First-principles data

| crystal | space group | system | measured | functional | remark | result |
|---|---|---|---|---|---|---|
| Au₃Ge₂(100) surface | P1̄, No. 2 | 14.7 Å thin film | - | HSE06 hybrid DFT | - | calculated band gap 0.00 eV |
| YMn₂Ga₄ | I4/mmm, No. 139 | - | - | GGA-PBEsol | - | formation energy -0.33 eV/atom |
| thortveitite-type Ca₂As₂O₇(110) surface | C2/m, No. 12 | 5.5 Å thin film | - | GGA-PBEsol | doubtful: the cells may differ in a second way, such as a distortion that only some of them made, so their differences needn't come from the stated change | ionization energy 6.82 eV |
| LiSnBr3 | R3c | Al substituting for Sn, 1 in 8 | - | HSE06 hybrid DFT | doubtful: the result may have an error that comes from the set-up or the analysis | mean distance from the doped site to its 6 nearest neighbours 2.983 Å |
| SiO₂ | Ibam, No. 72 | - | SiO2 (amorphous, fused silica): band gap 8.9 eV | CAM-B3LYP | - | calculated widest gap near the Fermi level 10.66 eV; calculated gap between filled and empty levels 10.66 eV |
| HfNiGe(101̄0) surface | P6₃mc, No. 186 | 10.5 Å thin film | - | BEEF-vdW | - | work function 5.01 eV |
| Ag₆NiRh₂Au₃ | Cmmm, No. 65 | - | - | PET-OMat-S (machine-learned potential) | - | transverse speed of sound in a polycrystal 1.605 km/s; elastic Debye temperature 211.3 K |
| Zr₃Au₂Zn₄(001) surface | C2/m, No. 12 | 14.0 Å thin film | - | optB88-vdW | doubtful: it includes the strain energy of another functional's geometry | surface energy 1.66 J/m2 |
| MoCr(001) surface | Fd3̄m, No. 227 | 12.0 Å thin film | - | HSE06 hybrid DFT | doubtful | work function 3.61 eV |
| CuInGa₃ | P2₁/m, No. 11 | - | - | HSE06 hybrid DFT | doubtful: it includes the strain energy of another functional's geometry | formation energy -0.01 eV/atom |
| MgCdHgTe₃(010) surface | Cm, No. 8 | 9.2 Å thin film | - | r2SCAN meta-GGA | - | ionization energy 5.61 eV |
| YFeCrSi₂(100) surface | I4̄m2, No. 119 | 7.7 Å thin film | - | GGA-PBEsol | - | surface energy 2.25 J/m2 |
| 1T''-VTe₂ | - | two-dimensional crystal, 1 ML | - | r²SCAN+D3(BJ) | - | density of states within about 0.2 eV of the Fermi level 0.353 states/eV per atom; spin polarisation near the Fermi level 53.08 %; largest spin moment on one atom 1.621 μB |
| RuCu₃Al₈ | Pm3̄m, No. 221 | - | - | HSE06 hybrid DFT | - | density of states within about 0.4 eV of the Fermi level 0.352 states/eV per atom |
| B₃N₂P(100) surface | I4̄m2, No. 119 | 8.3 Å thin film | - | r²SCAN+D3(BJ)-ATM | - | ionization energy 4.64 eV |
| Mg2YNi | Cmcm | (001) surface, 12.3 Å film | - | DFT-LDA | doubtful: it includes the strain energy of another functional's geometry | surface energy 1.08 J/m2 |
| Rh₃BSn(100) surface | P4/mbm, No. 127 | 11.4 Å thin film | - | HSE06 hybrid DFT | - | calculated band gap 0.00 eV |
| La3Y3ScSe8 | R-3m | neutral La vacancy, 30-atom cell, from the pure elements | - | HSE06 hybrid DFT | doubtful: it includes the strain energy of another functional's geometry | formation energy 1.54 eV |
| Ba₂IrO₆(111) surface | Fm3̄m, No. 225 | 14.0 Å thin film | - | HSE06 hybrid DFT | - | calculated band gap 0.00 eV |
| SbTeSe | C2/m, No. 12 | - | - | HSE12s | - | calculated smallest direct gap 0.772 eV |
| NaCuCdS2 | P3m1 | Al substituting for Cd, 1 in 9 | - | r²SCAN+SOC | doubtful | substitution energy 0.24 eV |
| HgZnSe2 | I-42d | - | - | HSE06 hybrid DFT | - | calculated band gap 0.94 eV |
| Li₁₁MgNi₄Ag₂ | Cm, No. 8 | - | - | MACE-MPA-0 (machine-learned potential) | - | transverse speed of sound in a polycrystal 1.871 km/s; elastic Debye temperature 258.2 K |
| Ba2WAlO6 | Fm-3m | Zn substituting for Al, 1 in 4 | - | MS1 | - | density of states within about 0.4 eV of the Fermi level 0.384 states/eV per atom |
| KAuO₂(100) surface | Cmcm, No. 63 | 8.7 Å thin film | - | HSE06 hybrid DFT | - | calculated band gap 2.86 eV |
| Rh₄CoNi₅(100) surface | C2/m, No. 12 | 19.1 Å thin film | - | r2SCAN meta-GGA | - | mean distance to the nearest neighbour 2.504 Å; distance between the film's outermost nuclei 17.87 Å; shortest distance between two atoms 2.387 Å |
| stannite-type Cu₂ZnSnSe₄ | - | Zr atom occupying a Sn lattice site, 1/5 substitution | - | optB88-vdW | doubtful: it includes the strain energy of another functional's geometry | substitution energy -2.01 eV |
| RbK2IrH6 | Fm-3m | neutral H vacancy, 30-atom cell | - | HSE06 hybrid DFT | - | net spin moment of the cell 1 μB; largest spin moment on one atom 0.342 μB |
| La₃IrNi₂Sn₃(101̄0) surface | P6̄2m, No. 189 | 12.8 Å thin film | - | GGA-PBEsol | - | density of states within about 0.2 eV of the Fermi level 0.565 states/eV per atom |
| SrCrF₄ | I4/mcm, No. 140 | - | - | GGA-PBEsol | - | calculated widest gap near the Fermi level 1.742 eV; calculated gap between filled and empty levels 1.742 eV |
| ScCuSe₂(112̄0) surface | P3m1, No. 156 | 15.5 Å thin film | - | r2SCAN meta-GGA | - | ionization energy 4.94 eV |
| YScIr6B | F-43m | - | - | optB88-vdW | doubtful: it includes the strain energy of another functional's geometry | energy of mixing from Sc2Ir6B and Y2Ir6B in the Fm-3m structure 12.76 meV/atom |